First-principles data

r2SCAN gives ordered In0.5Sc0.5N [P3m1] (P3m1 ordered phase, 12% dissimilar pairs) an average volume per atom of 14.7 A^3/atom. PBEsol predicts that ordered SnS0.5Se0.5 [P4/mmm] has a calculated density of 5.776 g cm⁻³, a nearest-neighbor distance averaged over all atoms of 2.925 Å, a unit-cell edge length a of 4.137 Å, a lattice constant c of 5.853 Å and an avg. NN distance at the Sn site (6 neighbors) of 2.926 Å. r²SCAN+D3(BJ) gives NbMoS3Se [P3m1] (at a pressure of 3 GPa) a relative volume change of -5.040 %. LAK gives ζ′-Au5Sn (+1.5% biaxial strain in (0001), no Poisson relaxation) an average DOS within approximately ±0.2 eV of the Fermi level of 0.279 states/eV per atom.